First-principles data

| Formula | Symmetry | System | Theory | Harmonic mean of the directional hole effective masses [m0] |
|---|---|---|---|---|
| HgTeCl | P-1 | sheet, 3 layers | r2SCAN+D3(BJ) | 0.268 |